Simulation summary

According to r2SCAN ΔSCF on r2SCAN+rVV10 geometries, a surface Y atom (bonded to 5 O, and to 2 O of the adsorbate; 1.1 Å below the adsorbate-free surface's top heavy atom) beside reacted hexafluoroacetylacetone (enol) (split into C5HF6O2 (on Y) and H (on O)) on bare (111) slab of bixbyite-phase Y2O3 (adsorbed at an areal density of 0.52/nm²) (remark: its lab check passed, but had no case like this; its calibration, in a metal, may not carry over; other products may be lower; less sure for a transition metal in a compound) has an EB(Y 3d5/2) (adsorbate-free surface E_vac = 0, calibrated to one experimental line) of 161.07 eV.